harmonic transition-state theory on rev-vdW-DF2 run on the reaction cyclo[C(CHC)CCCHCH]* → cyclo[CCCCHCH]* + CHC* on Ru(10-15) precovered with 8.9 O per nm², 1.35 nm² cell (remark: this method missed its lab check on clean surfaces' barriers; the layer rearranges into a higher form than its reference, and a lower one may exist; the search may have missed a lower arrangement of the layer) finished: log₁₀ of the forward rate constant kf (s⁻¹) at 200 °C = -2.0, log₁₀ of the forward rate constant kf (s⁻¹) at 300 °C = 0.7, log₁₀ of the forward rate constant kf (s⁻¹) at 400 °C = 2.6, base-10 logarithm of the per-site reverse rate constant in s⁻¹ at 300 °C and unit coverages = 6.5
harmonic transition-state theory on r²SCAN+rVV10//rev-vdW-DF2 run on Ir(acac)* + H* ⟶ Ir* + Hacac* step on Ir(211), Hacac: acetylacetone (enol), acac: acetylacetonate (remark: the same calculation in rev-vdW-DF2 missed its lab check on barriers; the saddle is only one stage's, and another may be higher; DFT didn't follow the whole path) finished: log10 of the forward reaction rate per site in s⁻¹ at unit coverages and 200 °C = -2.5, log10 of the forward reaction rate per site in s⁻¹ at unit coverages and 300 °C = 0.3, log10 of the forward reaction rate per site in s⁻¹ at unit coverages and 400 °C = 2.2, base-10 logarithm of the per-site reverse rate constant in s⁻¹ at 300 °C and unit coverages = 6.4
harmonic transition-state theory on rev-vdW-DF2 run on reaction Rh(acac)(CO)2* + O* → Rh(CH3C(O)CHC(CH2)O)(CO)2* + OH* on Rh(211) precovered with 7.9 O per nm², 1.78 nm² cell, acac: acetylacetonate (remark: this method missed its lab check on clean surfaces' barriers; the surface itself rearranges; the layer rearranges into a higher form than its reference, and a lower one may exist; the barrier may be too high, as the path starts above the reactants' lowest state; may be too fast, as any rise to the separated fragments isn't counted) finished: log10 of the forward reaction rate per site in s⁻¹ at unit coverages and 200 °C = -1.0, log10 of the forward reaction rate per site in s⁻¹ at unit coverages and 300 °C = 1.2, log10 of the forward reaction rate per site in s⁻¹ at unit coverages and 400 °C = 2.8
harmonic transition-state theory on rev-vdW-DF2 run on Hf(NH₂)Cl*-to-Hf(HCl)(NH)* step over the Hf/N-terminated HfN(100) facet (remark: this method missed its lab check on barriers) finished: log₁₀ of the forward rate constant kf (s⁻¹) at 200 °C = -22.1, log₁₀ of the forward rate constant kf (s⁻¹) at 300 °C = -15.7, log₁₀ of the forward rate constant kf (s⁻¹) at 400 °C = -11.1, 300 °C reverse rate constant, log10(k/s⁻¹) = 11.4
harmonic transition-state theory on optB88-vdW//rev-vdW-DF2 run on the reaction N2H4* → NH2NH* + H* on Mo(110) precovered with 1.1 C6H6 per nm², 1.75 nm² cell (remark: the same calculation in rev-vdW-DF2 missed its lab check on clean surfaces' barriers) finished: log₁₀ of the forward rate constant kf (s⁻¹) at 200 °C = 9.0, log₁₀ of the forward rate constant kf (s⁻¹) at 300 °C = 9.7, log₁₀ of the forward rate constant kf (s⁻¹) at 400 °C = 10.2, base-10 logarithm of the per-site reverse rate constant in s⁻¹ at 300 °C and unit coverages = -3.1
harmonic transition-state theory on r²SCAN+rVV10//rev-vdW-DF2 run on reaction CO* → C* + O* on Al-terminated D023-ZrAl3(110) (remark: the same calculation in rev-vdW-DF2 missed its lab check on barriers; no saddle was found on the path) finished: log₁₀ of the forward rate constant kf (s⁻¹) at 200 °C = 8.6, log₁₀ of the forward rate constant kf (s⁻¹) at 300 °C = 9.2, log₁₀ of the forward rate constant kf (s⁻¹) at 400 °C = 9.7, base-10 logarithm of the per-site reverse rate constant in s⁻¹ at 300 °C and unit coverages = -5.2, log10 γ at 300 °C, γ = reaction probability per gas-surface collision = 0.0
harmonic transition-state theory on RPBE//rev-vdW-DF2 run on surface reaction CH₂CHCH* → CHCHCH* + H* over θ-CuAl₂(101) (Al/Cu termination) (remark: the surface itself rearranges) finished: log₁₀ of the forward rate constant kf (s⁻¹) at 200 °C = 2.1, log₁₀ of the forward rate constant kf (s⁻¹) at 300 °C = 4.0, log₁₀ of the forward rate constant kf (s⁻¹) at 400 °C = 5.4, base-10 logarithm of the per-site reverse rate constant in s⁻¹ at 300 °C and unit coverages = 5.7
harmonic transition-state theory on RPBE//rev-vdW-DF2 run on loss of the ethylcyclopentadienyl ligand from adsorbed Al(N(CH₃)₂)2(EtCp), giving Al(N(CH₃)₂)2* and EtCp*, on Al-terminated NiAl(100) (remark: an adsorbate's ring lies on the surface, and has nearly left its metal; the barrier may be far too high, as the path may not begin at the reactant's lowest pose; an earlier saddle may be higher; no saddle was found on the path) finished: log₁₀ of the forward rate constant kf (s⁻¹) at 200 °C = 13.0, log₁₀ of the forward rate constant kf (s⁻¹) at 300 °C = 13.1, log₁₀ of the forward rate constant kf (s⁻¹) at 400 °C = 13.1
harmonic transition-state theory on optB88-vdW//rev-vdW-DF2 run on splitting of SiH₃CH₃* into CH₃* and SiH₃* on the silicon-terminated (101̄2) face of TaSi₂ already carrying 6.5 adsorbed iodine atoms per square nanometer, slab area 1.53 × 10⁻¹⁴ cm² per cell (remark: the same calculation in rev-vdW-DF2 missed its lab check on clean surfaces' barriers; the surface itself rearranges; an adsorbed state may be short-lived; the barrier may be far too high, as the path may not begin at the reactant's lowest pose; the search may have missed a lower arrangement of the layer; only an estimate, as no saddle converged) finished: log₁₀ of the forward rate constant kf (s⁻¹) at 200 °C = -13.6, log₁₀ of the forward rate constant kf (s⁻¹) at 300 °C = -9.6, log₁₀ of the forward rate constant kf (s⁻¹) at 400 °C = -6.8
harmonic transition-state theory on rev-vdW-DF2 run on reaction C6H6* → cyclo[CCHCHCHCHCH]* + H* on Si-terminated Mo5Si3(110) (remark: this method missed its lab check on barriers) finished: log₁₀ of the forward rate constant kf (s⁻¹) at 200 °C = 7.8, log₁₀ of the forward rate constant kf (s⁻¹) at 300 °C = 9.0, log₁₀ of the forward rate constant kf (s⁻¹) at 400 °C = 9.8, base-10 logarithm of the per-site reverse rate constant in s⁻¹ at 300 °C and unit coverages = 4.4, log10 γ at 300 °C, γ = reaction probability per gas-surface collision = -3.8
harmonic transition-state theory on r²SCAN+rVV10//rev-vdW-DF2 run on the reaction CH2N* → HCN* + H* on Si-terminated Mo3Si(110) precovered with 17.7 Si per nm², 1.35 nm² cell (remark: the same calculation in rev-vdW-DF2 missed its lab check on clean surfaces' barriers; the surface itself rearranges; the layer rearranges into a higher form than its reference, and a lower one may exist; the search may have missed a lower arrangement of the layer) finished: log₁₀ of the forward rate constant kf (s⁻¹) at 200 °C = -0.1, log₁₀ of the forward rate constant kf (s⁻¹) at 300 °C = 2.3, log₁₀ of the forward rate constant kf (s⁻¹) at 400 °C = 4.0
harmonic transition-state theory on RPBE//rev-vdW-DF2 run on the reaction SiHI3* → SiI3* + H* on Mo/Si-terminated tetragonal MoSi2(110) (remark: it probably has a faster way to split) finished: log₁₀ of the forward rate constant kf (s⁻¹) at 200 °C = 9.2, log₁₀ of the forward rate constant kf (s⁻¹) at 300 °C = 10.0, log₁₀ of the forward rate constant kf (s⁻¹) at 400 °C = 10.5, base-10 logarithm of the per-site reverse rate constant in s⁻¹ at 300 °C and unit coverages = 6.8, log10 γ at 300 °C, γ = reaction probability per gas-surface collision = 0.0
harmonic transition-state theory on RPBE//rev-vdW-DF2 run on Cl transfer to the surface (Al(CH₃)₂Cl* → Al(CH₃)₂* + Cl*) on the Al-terminated RuAl(100) slab with a preadsorbed F layer of 13.0 atoms nm⁻², slab area 1.07 × 10⁻¹⁴ cm² per cell (remark: the surface itself rearranges; the layer rearranges into a higher form than its reference, and a lower one may exist; an adsorbed state may be short-lived; may be too fast, as any rise to the separated fragments isn't counted) finished: log₁₀ of the forward rate constant kf (s⁻¹) at 200 °C = 7.5, log₁₀ of the forward rate constant kf (s⁻¹) at 300 °C = 8.3, log₁₀ of the forward rate constant kf (s⁻¹) at 400 °C = 8.9
harmonic transition-state theory on RPBE//rev-vdW-DF2 run on CH₂C(CH)NCCHN* → CH₂C(C)NCCHN* + H* on Co/Si-terminated CoSi₂(110) finished: log₁₀ of the forward rate constant kf (s⁻¹) at 200 °C = -2.9, log₁₀ of the forward rate constant kf (s⁻¹) at 300 °C = 0.0, log₁₀ of the forward rate constant kf (s⁻¹) at 400 °C = 2.1, base-10 logarithm of the per-site reverse rate constant in s⁻¹ at 300 °C and unit coverages = 8.2
harmonic transition-state theory on RPBE//rev-vdW-DF2 run on reaction Cu(CH3)* + H* → Cu* + CH4* on Al/Cu-terminated η2-CuAl(001) (axes b < c < a) (remark: a lower minimum lies just before the saddle) finished: log10 of the forward reaction rate per site in s⁻¹ at unit coverages and 200 °C = 2.7, log10 of the forward reaction rate per site in s⁻¹ at unit coverages and 300 °C = 4.7, log10 of the forward reaction rate per site in s⁻¹ at unit coverages and 400 °C = 6.0
harmonic transition-state theory on r²SCAN+rVV10//rev-vdW-DF2 run on elementary step Al(CH₃)₃* → Al(CH₃)₂* + CH₃* over the Al termination of Al₃Ta(110) covered by an additional 17.2 Al atoms per nm², slab area 1.4 × 10⁻¹⁴ cm² per cell (remark: the same calculation in rev-vdW-DF2 missed its lab check on clean surfaces' barriers; the surface itself rearranges) finished: log₁₀ of the forward rate constant kf (s⁻¹) at 200 °C = 9.1, log₁₀ of the forward rate constant kf (s⁻¹) at 300 °C = 9.7, log₁₀ of the forward rate constant kf (s⁻¹) at 400 °C = 10.1, base-10 logarithm of the per-site reverse rate constant in s⁻¹ at 300 °C and unit coverages = 10.5, log10 γ at 300 °C, γ = reaction probability per gas-surface collision = -1.1
harmonic transition-state theory on r²SCAN+rVV10//rev-vdW-DF2 run on CH₂CNH* dissociation to CHCNH* + H* at the (111) surface of platinum (remark: the same calculation in rev-vdW-DF2 missed its lab check on barriers) finished: log₁₀ of the forward rate constant kf (s⁻¹) at 200 °C = 5.8, log₁₀ of the forward rate constant kf (s⁻¹) at 300 °C = 7.2, log₁₀ of the forward rate constant kf (s⁻¹) at 400 °C = 8.2, base-10 logarithm of the per-site reverse rate constant in s⁻¹ at 300 °C and unit coverages = 5.8, log10 γ at 300 °C, γ = reaction probability per gas-surface collision = 0.0